Within r2SCAN+rVV10//rev-vdW-DF2, iodine transfer from cyclo[CH(SiI)CHCHCHCH]* to the mixed Mo–Si-terminated tetragonal MoSi$_{2}$(110) surface, giving cyclo[CH(Si)CHCHCHCH]* + I* (remark: the same calculation in rev-vdW-DF2 missed its lab check; no saddle, as the path falls straight to the products) is found to have an E$_{max}$(proposed path) − E(adsorbed reactant) of 0.33 eV. Within RPBE//rev-vdW-DF2, the reaction MoCp2Cl2* → MoCpCl2* + (Cp)* on Mo(110) precovered with 9.1 CO per nm² (1.75 nm² cell) (remark: an adsorbed state may be short-lived; the barrier may be far too high, as the path may not begin at the reactant's lowest pose; no saddle, and the path may rise further; the reactant is unbound in this method, so this means little) is found to have an E$_{max}$(proposed path) − E(adsorbed reactant) of 0.75 eV. Within r2SCAN+rVV10//rev-vdW-DF2, the TiCl* to Ti* + Cl* step over Al-terminated Al$_{3}$Ti(110) pre-covered by Al(CH$_{3}$) at 5.7 per nm² (1.4 nm² cell) (remark: the same calculation in rev-vdW-DF2 missed its lab check on clean surfaces' barriers; the layer has a lower arrangement that the search missed; the search may have missed a lower arrangement of the layer; no saddle, and the path may rise further) is found to have an E$_{max}$(proposed path) − E(adsorbed reactant) of 1.04 eV. Within rev-vdW-DF2, the reaction Ta(CH3O)5(NH2)* → Ta(CH3O)4(NH2)* + CH3O* on N-terminated ε-TaN(10-11) (remark: this method missed its lab check; an earlier saddle may be higher; no saddle was found on the path; the top lies below the separated reactants or products) is found to have an E$_{max}$(proposed path) − E(adsorbed reactant) of -0.02 eV. Within optB88-vdW//rev-vdW-DF2, the reaction Co(iPr-dad)* → Co* + iPr-dad* on Co/Si-terminated CoSi2(110) (iPr-dad: 1,4-diisopropyl-1,4-diazabutadiene) (remark: the same calculation in rev-vdW-DF2 missed its lab check; no saddle was found on the path) is found to have an E$_{max}$(proposed path) − E(adsorbed reactant) of 0.47 eV. the reaction SiFI* → SiF* + I* on Si/Ti-terminated Ti5Si3(0001) was studied in optB88-vdW//rev-vdW-DF2 (remark: the same calculation in rev-vdW-DF2 missed its lab check; the program warned about an electronic state; the barrier may be far too high, as the top wasn't joined to the reactant; no saddle, as the path falls straight to the products), where its E$_{max}$(proposed path) − E(adsorbed reactant) equals 0.68 eV. breakdown of RhH(CO)$_{4}$* into RhH(CO)$_{3}$* and CO* on an Rh(111) surface carrying a preadsorbed O layer of 7.9 atoms per nm² (1.01 nm² cell) was studied in r2SCAN+rVV10//rev-vdW-DF2 (remark: the same calculation in rev-vdW-DF2 missed its lab check on clean surfaces' barriers; a ligand is bound by another atom than usual; the layer rearranges into a higher form than its reference, and a lower one may exist; an adsorbed state may be short-lived; it may split as it lands; the search may have missed a lower arrangement of the layer; no saddle, and the path may rise further; the slab's lower magnetic state isn't used), where its E$_{max}$(proposed path) − E(adsorbed reactant) equals 0.40 eV. the reaction TiCpCl3* → TiCpCl2* + Cl* on Si-terminated C54-TiSi2(111) precovered with 8.8 Cl per nm² (1.36 nm² cell) was studied in r2SCAN+rVV10//rev-vdW-DF2 (remark: the same calculation in rev-vdW-DF2 missed its lab check on clean surfaces' barriers; the surface itself rearranges; the layer rearranges into a lower form than its reference; the layer has a lower arrangement that the search missed; counts from the reactant's rearranged layer; the top may be too high, as its layer is in a higher form than the reactant's; the search may have missed a lower arrangement of the layer; may include a further rebuilding of the surface; no saddle, and the path may rise further), where its E$_{max}$(proposed path) − E(adsorbed reactant) equals 2.16 eV. Within rev-vdW-DF2, the reaction Al(C2H5)(dmap)* → Al(dmap)* + C2H5* on Al-terminated NiAl(100) (dmap: 1-dimethylamino-2-propoxide) (remark: this method missed its lab check; the barrier may be far too high, as the path may not begin at the reactant's lowest pose; no saddle, as the path falls straight to the products) is found to have an E$_{max}$(proposed path) − E(adsorbed reactant) of 0.25 eV. the reaction Co(tmeda)Cl2* → CoCl2* + tmeda* on Co/Si-terminated CoSi(100) precovered with 5.1 CH3 per nm² (1.56 nm² cell, tmeda: tetramethylethylenediamine) was studied in optB88-vdW//rev-vdW-DF2 (remark: the same calculation in rev-vdW-DF2 missed its lab check on clean surfaces' barriers; no saddle was found on the path), where its E$_{max}$(proposed path) − E(adsorbed reactant) equals 0.37 eV and its apparent barrier along the proposed path, referenced to the gas-phase reactant equals -1.80 eV. the reaction Ru(C6H6)(tmm)* → Ru(tmm)* + C6H6* on Ru(0001) precovered with 3.1 tmm per nm² (1.59 nm² cell, tmm: trimethylenemethane) was studied in rev-vdW-DF2 (remark: this method missed its lab check on clean surfaces' barriers; no saddle, and the path may rise further), where its E$_{max}$(proposed path) − E(adsorbed reactant) equals 4.58 eV and its apparent barrier along the proposed path, referenced to the gas-phase reactant equals 4.04 eV. Within optB88-vdW//rev-vdW-DF2, the reaction SiBrI* → SiI* + Br* on Sc/Si-terminated ScSi(010) (axes c < a < b) (remark: the same calculation in rev-vdW-DF2 missed its lab check; no saddle was found on the path; further bonds break past the saddle) is found to have an E$_{max}$(proposed path) − E(adsorbed reactant) of 0.16 eV.